Simulation summary

With GGA-PBEsol, we obtain for pseudomorphic Zn on Ag(110) (remark: the same calculation in r2SCAN+rVV10 missed its lab check on wetting) an energy per atom to add ML 1, referenced to strain-free bulk metal (negative if wetting) of -0.20 eV, a change in surface energy on adding the first monolayer, relative to the bulk metal of -0.27 J/m2, a mean adatom binding energy in the first ML, gas-phase atom reference (positive = bound) of 1.78 eV and an energy of the substrate-capped first monolayer relative to the uncapped overlayer, per film atom of 0.11 eV. Calculations on Re grown pseudomorphically on Ag(110) with GGA-PBEsol (remark: the same calculation in r2SCAN+rVV10 missed its lab check on wetting) yield an energy per atom to add ML 1, referenced to strain-free bulk metal (negative if wetting) of 3.85 eV, a ΔE_f (ML 2) per atom vs. unstrained bulk metal of -0.89 eV, a ΔE_f (ML 3) per atom vs. unstrained bulk metal of -0.05 eV, a change in surface energy on adding the first monolayer, relative to the bulk metal of 5.30 J/m2, a mean adatom binding energy in the first ML, gas-phase atom reference (positive = bound) of 4.94 eV and an energy of the substrate-capped first monolayer relative to the uncapped overlayer, per film atom of -0.99 eV.